Simulation summary

orthorhombic NdAgTi2O6 in Pmc2_1, No. 26 | r²SCAN | shear modulus G: 70 GPa | Young's modulus E: 184 GPa
orthorhombic Ba5Ta4O14 in Cmmm, No. 65 | r²SCAN | shear modulus G: 72 GPa | Young's modulus E: 186 GPa
triclinic MgV3O6 in P1, No. 1 | r2SCAN+U | shear modulus G: 63 GPa | Young's modulus E: 158 GPa
GaCl2F in P-1 | r2SCAN+rVV10 | shear modulus G: 18 GPa | Young's modulus E: 43 GPa
orthorhombic MgInO(PO4) in Pnma, No. 62 | r2SCAN+rVV10 | shear modulus G: 50 GPa | Young's modulus E: 129 GPa
tetragonal MgIr2O6 in P4_2/mnm, No. 136 | r²SCAN | shear modulus G: 99 GPa | Young's modulus E: 259 GPa
hexagonal LiTaW3Se2S6 in P6_3/mmc, No. 194 | r²SCAN | shear modulus G: 36 GPa | Young's modulus E: 88 GPa
rhombohedral Ni8Cu3Ga4Sn2Ge2 in R-3m, No. 166 | r²SCAN | shear modulus G: 53 GPa | Young's modulus E: 141 GPa
orthorhombic Y4V3SiO16 in C222, No. 21 | r2SCAN+U | shear modulus G: 51 GPa | Young's modulus E: 137 GPa
orthorhombic Lu2SCl4 in Pnna, No. 52 | r²SCAN | shear modulus G: 6 GPa | Young's modulus E: 15 GPa
orthorhombic V5B6 in Cmmm, No. 65 | r²SCAN | shear modulus G: 249 GPa | Young's modulus E: 582 GPa
orthorhombic CdBeS2 in Pna2_1, No. 33 | r2SCAN+rVV10 | shear modulus G: 34 GPa | Young's modulus E: 89 GPa
hexagonal Sr3(BO3)P in P6_3/mmc, No. 194 | r²SCAN | shear modulus G: 41 GPa | Young's modulus E: 101 GPa
orthorhombic RbSrRu3RhAs4 in Pmm2, No. 25 | r²SCAN | shear modulus G: 30 GPa | Young's modulus E: 78 GPa
monoclinic PbZn(BO3)2 in P2_1/c, No. 14 | r²SCAN | shear modulus G: 62 GPa | Young's modulus E: 164 GPa
Nb4C3 in C2/c | r2SCAN+rVV10 | shear modulus G: 155 GPa | Young's modulus E: 384 GPa
tetragonal Mo2AlB2 in P4/mbm, No. 127 | r²SCAN | shear modulus G: 165 GPa | Young's modulus E: 412 GPa
ZnTa2O6 in P42/mnm | r²SCAN | shear modulus G: 91 GPa | Young's modulus E: 237 GPa
Pt5Zn3 in Cmmm | r²SCAN | shear modulus G: 71 GPa | Young's modulus E: 192 GPa
trigonal Hf3CoIrCuInSb2 in P3m1, No. 156 | r²SCAN | shear modulus G: 78 GPa | Young's modulus E: 197 GPa
rhombohedral MgZn2AlN3 in R3m, No. 160 | r²SCAN | shear modulus G: 82 GPa | Young's modulus E: 210 GPa
cubic Th3ZrO8 in Pm-3m, No. 221 | r²SCAN | shear modulus G: 87 GPa | Young's modulus E: 230 GPa
orthorhombic ScTa2C3 in Immm, No. 71 | r²SCAN | shear modulus G: 217 GPa | Young's modulus E: 518 GPa
monoclinic ZnNi12O6(OH)10F4 in Cm, No. 8 | r2SCAN+U | shear modulus G: 48 GPa | Young's modulus E: 124 GPa